DFT results

bare monoclinic HfO2(-111), surface O atom (bonded to 2 Hf, and to Mo of the adsorbate; 0.1 Å above the adsorbate-free surface's top heavy atom) beside intact adsorbed MoOCl4, coverage 0.76 per nm² by r2SCAN on r2SCAN+rVV10 geometries → Bader charge on O in the ground state -1.10 e, Q_Bader of O (final state, incl. core-hole charge) -0.74 e